| Compound | Theory | Remark | Result |
|---|---|---|---|
| cubic SrTe (100)/TiO2 (100) (P42/mnm) junction | r2SCAN+rVV10 | - | work of separation 0.709 J m⁻²; minimum atom–atom distance between film and substrate 2.45 angstrom; interfacial dipole -1.02 eV |
| hexagonal Na3As (0001)/hexagonal WSe2 (0001) junction | r2SCAN+rVV10 | - | work of separation 0.355 J m⁻²; minimum atom–atom distance between film and substrate 3.03 angstrom; interfacial dipole -1.29 eV |
| cubic ZnS (110)/orthorhombic PtO2 (110) junction | r2SCAN+rVV10 | - | work of separation 1.41 J m⁻²; minimum atom–atom distance between film and substrate 1.66 angstrom; interfacial dipole -2.19 eV |
| R-3m RbYS2(10-14) on P-4m2 AlInAs2(100) [zincblende (110)] | r2SCAN+rVV10 | - | work of separation 0.672 J m⁻²; minimum atom–atom distance between film and substrate 2.31 angstrom; interfacial dipole -1.66 eV |
| cubic ZrN (100)/cubic ZrRu (100) junction | r2SCAN+rVV10 | - | work of separation 5.08 J m⁻²; minimum atom–atom distance between film and substrate 2.10 angstrom; contact potential -1.92 eV |
| cubic BaSe (100)/cubic Rb2TeCl6 (100) junction | r2SCAN+rVV10 | - | work of separation 0.187 J m⁻²; minimum atom–atom distance between film and substrate 3.52 angstrom; interfacial dipole 0.395 eV |
| rhombohedral InGaZnO4 (11-20)/orthorhombic PtO2 (110) junction | r2SCAN+rVV10 | - | work of separation 1.42 J m⁻²; minimum atom–atom distance between film and substrate 1.93 angstrom; interfacial dipole -1.68 eV |
| Fm-3m Ba2MgWO6(110) on P-4m2 AlGaAs2(112) [zincblende (110)] | r2SCAN+rVV10 | - | work of separation 0.970 J m⁻²; minimum atom–atom distance between film and substrate 1.80 angstrom; interfacial dipole -1.62 eV |
| monoclinic HfSe3 (001)/orthorhombic SrTa2O6 (100) junction | r2SCAN+rVV10 | - | work of separation 0.334 J m⁻²; minimum atom–atom distance between film and substrate 3.22 angstrom; interfacial dipole -0.0450 eV |
| cubic Ag (111)/tetragonal TiAl (101) junction | r2SCAN+rVV10 | - | work of separation 2.83 J m⁻²; minimum atom–atom distance between film and substrate 2.78 angstrom; contact potential 0.208 eV |
| cubic PbTiO3 (110)/cubic BaSnO3 (100) junction, fit 4 | r2SCAN+rVV10 | - | work of separation 1.39 J m⁻²; minimum atom–atom distance between film and substrate 2.04 angstrom; interfacial dipole -0.467 eV |
| Pnma NiSi(011) on I-42d AgGaS2(101) | r2SCAN+rVV10 | this method failed a lab check: work of separation | work of separation 1.47 J m⁻² |
| cubic Au (100)/tetragonal Pt3Ge (101) junction | r2SCAN+rVV10 | - | work of separation 2.62 J m⁻²; minimum atom–atom distance between film and substrate 2.62 angstrom; contact potential -0.201 eV |
| tetragonal Ba2SnO4 (001)/cubic CsF (100) junction | r2SCAN+rVV10 | - | work of separation 0.807 J m⁻²; minimum atom–atom distance between film and substrate 2.71 angstrom; interfacial dipole 0.793 eV |
| orthorhombic KAuO2 (010)/cubic InP (100) junction | r2SCAN+rVV10 | - | work of separation 0.617 J m⁻²; minimum atom–atom distance between film and substrate 2.31 angstrom; interfacial dipole -3.18 eV |
| tetragonal PtS (110)/cubic Si (100) junction, fit 2 | r2SCAN+rVV10 | - | work of separation 2.15 J m⁻²; minimum atom–atom distance between film and substrate 2.21 angstrom; interfacial dipole 0.395 eV |
| cubic SrO (100)/tetragonal CaCrO4 (101) junction | r2SCAN+rVV10 | - | work of separation 0.835 J m⁻²; minimum atom–atom distance between film and substrate 2.23 angstrom; interfacial dipole -0.204 eV |
| R3c LiTaO3(11-20) on P42/mnm TiO2(100) | r2SCAN+rVV10 | - | work of separation 2.61 J m⁻²; minimum atom–atom distance between film and substrate 1.84 angstrom; interfacial dipole -0.313 eV |
| TiSi2 (010) (Cmcm)/orthorhombic Cu2SnTe3 (010) junction | r2SCAN+rVV10 | - | work of separation 1.45 J m⁻²; minimum atom–atom distance between film and substrate 2.29 angstrom; contact potential -0.943 eV |
| cubic Cu (110)/tetragonal CuAlS2 (110) junction | r2SCAN+rVV10 | this method failed a lab check: work of separation | work of separation 1.66 J m⁻² |
| P63/mmc Mo2GaC(0001) on P63/mmc Ru(0001), fit 2 | r2SCAN+rVV10 | - | work of separation 5.61 J m⁻²; minimum atom–atom distance between film and substrate 2.47 angstrom; contact potential -0.411 eV |
| Fm-3m RbCl(110) on R3m BaTiO3(11-20), fit 2 | r2SCAN+rVV10 | - | work of separation 0.558 J m⁻²; minimum atom–atom distance between film and substrate 2.73 angstrom; interfacial dipole -1.03 eV |
| trigonal ZrS2 (0001)/tetragonal SnO2 (100) junction | r2SCAN+rVV10 | - | work of separation 0.290 J m⁻²; minimum atom–atom distance between film and substrate 3.05 angstrom; interfacial dipole -0.385 eV |
| orthorhombic CaNb2O6 (100)/orthorhombic ZrO2 (210) junction | r2SCAN+rVV10 | - | work of separation 1.79 J m⁻²; minimum atom–atom distance between film and substrate 2.15 angstrom; interfacial dipole -3.52 eV |
| cubic BeTe (110)/tetragonal SnO2 (100) junction | r2SCAN+rVV10 | - | work of separation 1.12 J m⁻²; minimum atom–atom distance between film and substrate 1.48 angstrom; interfacial dipole -0.669 eV |
| P31c Si3N4(10-10) on F-43m ZnSe(110) | r2SCAN+rVV10 | - | work of separation 1.27 J m⁻²; minimum atom–atom distance between film and substrate 2.00 angstrom; interfacial dipole -0.609 eV |
| trigonal Nd2O2Se (01-11)/orthorhombic Sb2S3 (101) junction | r2SCAN+rVV10 | - | work of separation 0.635 J m⁻²; minimum atom–atom distance between film and substrate 2.71 angstrom; interfacial dipole -1.10 eV |
| tetragonal zirconia-structured HfO2 (101)/Ir (111) interface | r2SCAN+rVV10 | this method failed a lab check: a work of adhesion's change between two substrates | work of separation 1.45 J m⁻²; adhesion energy W_ad (capped at twice the metal's surface energy) 1.45 J m⁻²; contact angle θ 120 ° |
| orthorhombic Zn2SnO4 (100) [spinel (110)]/TiO2 (110) (P42/mnm) junction, fit 2 | r2SCAN+rVV10 | - | work of separation 1.37 J m⁻²; minimum atom–atom distance between film and substrate 1.79 angstrom; interfacial dipole -0.221 eV |
| tetragonal In (101)/tetragonal Mo3B2 (201) junction, fit 2 | r2SCAN+rVV10 | - | work of separation 2.39 J m⁻²; minimum atom–atom distance between film and substrate 2.42 angstrom; contact potential -0.782 eV |
| trigonal SnSe2 (0001)/tetragonal Sr2ZnN2 (001) junction | r2SCAN+rVV10 | - | work of separation 0.850 J m⁻²; minimum atom–atom distance between film and substrate 3.19 angstrom; interfacial dipole 3.50 eV |
| SiC (110) (F-43m)/orthorhombic InOF (101) junction | r2SCAN+rVV10 | - | work of separation 2.81 J m⁻²; minimum atom–atom distance between film and substrate 1.66 angstrom; interfacial dipole -0.432 eV |